compound	space group	functional	volume-normalized absorption cross section of a small nanosphere in water (400–700 nm) [μm²/μm³]	volume-normalized absorption cross section of a small nanosphere in water (700–1350 nm) [μm²/μm³]
Mg3In8	C2/m	r2SCAN	3.6	0.98
ScRhIrZn	F-43m	r2SCAN	18	6.3
Mg4ScS5	I4/mmm	r2SCAN	3.5	14
ordered Mo3Ge0.75Si0.25	Pmmm	r2SCAN	8.4	4.3
HfCoRh2	P4/mmm	r2SCAN	7.8	5.6
Sc4NiPt5	C2/m	r2SCAN	15	5.5
NiRhP	P4/nmm	r2SCAN	12	3.3
TiMnFeSb	F-43m	r2SCAN	14	4.0
Ba2Pd4Al3	Cmce	r2SCAN	22	6.1
Zr3InC	Cmcm	r2SCAN	15	6.2
LaRhPdGa2	P4/nmm	r2SCAN	21	5.0
Rh2Zn3Ga2	C2/m	r2SCAN	12	5.8
Mg12RuIn6	R-3	r2SCAN	9.4	2.6
LaZn10Al2	Fmmm	r2SCAN	7.8	2.4
Tl2BiSbSe4	Imma	r2SCAN+rVV10	6.3	1.5
Sc3Ni	Immm	r2SCAN	19	7.9
Hf2Ta2Ir	I4/mmm	r2SCAN	14	4.9
ordered SrPd2Sn1.5Si0.5	P-4m2	r2SCAN	39	4.0
ScCo2	P63/mmc	r2SCAN	14	4.1
Pt5B2	C2/c	r2SCAN	18	4.5
CaPt2Al3	P6/mmm	r2SCAN	29	3.0
CaAlSn2	I4/mmm	r2SCAN	12	5.4
ordered Hf1.5Ti0.5InC	P3m1	r2SCAN	15	5.3
TiTaNbRh	F-43m	r2SCAN	10	2.9